Calculated properties

When subsurface interstitial C under the Pd(111) surface (1.7 C atoms/nm², most stable site up to 2.15 Å deep) is calculated with BEEF-vdW on rescaled rev-vdW-DF2 geometries (remark: the same calculation in rev-vdW-DF2 missed its lab check on pure metals), the absorption energy (C taken from gaseous CH4 minus 2 H2, negative if exothermic) is 1.34 eV and the energy relative to C on the surface is -0.66 eV. We ran rev-vdW-DF2 on subsurface interstitial B under the Cu(111) surface (2.0 B atoms/nm², most stable site 2.15 to 4.3 Å deep) (remark: this method missed its lab check on pure metals) and found that its absorption energy (B taken from gaseous BH3 minus 3/2 H2, negative if exothermic) is 0.61 eV and its energy relative to B on the surface is -0.36 eV. We ran BEEF-vdW on rescaled rev-vdW-DF2 geometries on subsurface C_i beneath Al/Ni-terminated NiAl(110) (1.4 C atoms/nm², lowest-energy site within 2.15 Å below the surface) (remark: the same calculation in rev-vdW-DF2 missed its lab check on pure metals) and found that its absorption energy (C taken from gaseous CH4 minus 2 H2, negative if exothermic) is 3.17 eV and its energy relative to C on the surface is 0.91 eV. When subsurface interstitial P under the Si-terminated C54-TiSi2(111) surface (axes a < b < c, 1.5 P atoms/nm², most stable site up to 2.15 Å deep) is calculated with r2SCAN+rVV10 on rescaled rev-vdW-DF2 geometries (remark: the same calculation in rev-vdW-DF2 missed its lab check on pure metals; the clean surface is partly reconstructed; a host atom moved far off its site; metastable, as a structure with a displaced host atom lies over 1 eV lower), the absorption energy (P taken from gaseous PH3 minus 3/2 H2, negative if exothermic) is 1.56 eV and the energy relative to P on the surface is 2.32 eV. When subsurface interstitial Cl under the Si-terminated NiSi2(111) surface (2.0 Cl atoms/nm², most stable site up to 2.58 Å deep) is calculated with rev-vdW-DF2 (remark: this method missed its lab check on pure metals; a host atom moved far off its site; metastable, as a structure with a displaced host atom lies over 1 eV lower), the absorption energy (Cl taken from gaseous HCl minus ½ H2, negative if exothermic) is 4.39 eV and the energy relative to Cl on the surface is 5.68 eV. When subsurface H_i beneath Al/Ir-terminated IrAl(110) (2.0 hydrogen atoms per nm², in the most stable of the sites lying 2.15 to 4.3 Å under the surface) is calculated with BEEF-vdW on rescaled rev-vdW-DF2 geometries (remark: the same calculation in rev-vdW-DF2 missed its lab check on pure metals), the absorption energy (H taken from gaseous ½ H2, negative if exothermic) is 1.47 eV and the energy relative to H on the surface is 1.90 eV. We ran r2SCAN+rVV10 on rescaled rev-vdW-DF2 geometries on subsurface P interstitial in Ru(0001) (1.7 phosphorus atoms per nm², in the most stable of the sites lying 2.15 to 4.3 Å under the surface) (remark: the same calculation in rev-vdW-DF2 missed its lab check on pure metals) and found that its absorption energy (P taken from gaseous PH3 minus 3/2 H2, negative if exothermic) is 3.55 eV and its energy relative to P on the surface is 5.82 eV. When subsurface F interstitial in Pt(111) (2.1 F atoms/nm², lowest-energy site within 2.15 Å below the surface) is calculated with BEEF-vdW on rescaled rev-vdW-DF2 geometries (remark: the same calculation in rev-vdW-DF2 missed its lab check on pure metals; metastable, as a structure with a displaced host atom lies lower), the absorption energy (F taken from gaseous HF minus ½ H2, negative if exothermic) is 4.37 eV and the energy relative to F on the surface is 3.67 eV. When subsurface B interstitial in Rh(111) (1.8 boron atoms per nm², in the most stable of the sites lying 2.15 to 4.3 Å under the surface) is calculated with RPBE on rescaled rev-vdW-DF2 geometries (remark: the same calculation in rev-vdW-DF2 missed its lab check on pure metals), the absorption energy (B taken from gaseous BH3 minus 3/2 H2, negative if exothermic) is -1.08 eV and the energy relative to B on the surface is -0.03 eV. When subsurface interstitial H under the Si-terminated CoSi2(111) surface (2.0 H atoms/nm², most stable site up to 2.58 Å deep) is calculated with RPBE on rescaled rev-vdW-DF2 geometries (remark: the same calculation in rev-vdW-DF2 missed its lab check on pure metals; the thin clean slab is slightly more stable with its upper planes slid), the absorption energy (H taken from gaseous ½ H2, negative if exothermic) is 0.89 eV and the energy relative to H on the surface is 1.14 eV. When interstitial oxygen just below the aluminum-terminated (001) surface of θ-phase CuAl2 (1.4 O atoms/nm², lowest-energy site within 2.15 Å below the surface) is calculated with RPBE on rescaled rev-vdW-DF2 geometries (remark: the same calculation in rev-vdW-DF2 missed its lab check on pure metals), the absorption energy (O taken from gaseous H2O minus H2, negative if exothermic) is -0.74 eV and the energy relative to O on the surface is 0.94 eV. We ran BEEF-vdW on rescaled rev-vdW-DF2 geometries on subsurface interstitial O under the Al-terminated Al3Ta(110) surface (1.4 O atoms/nm², most stable site 2.15 to 4.3 Å deep) (remark: the same calculation in rev-vdW-DF2 missed its lab check on pure metals) and found that its absorption energy (O taken from gaseous H2O minus H2, negative if exothermic) is 0.81 eV and its energy relative to O on the surface is 2.34 eV.